ZnCaPF (R-3m) by r²SCAN -> computed direct gap E<sub>g</sub>^dir 1.89 eV
BaH<sub>5</sub>B (P6<sub>3</sub>mc) by HSE -> computed direct gap E<sub>g</sub>^dir 4.11 eV
PtCs<sub>2</sub>H<sub>6</sub> (Fm-3m) by HSE -> computed direct gap E<sub>g</sub>^dir 4.88 eV
Al<sub>2</sub>AcH (P3m1) by HSE -> computed direct gap E<sub>g</sub>^dir 0.73 eV